DFT results

DFT (PBE) run on V2GaSn2 (Cmce) finished: energy of formation = -0.12 eV per atom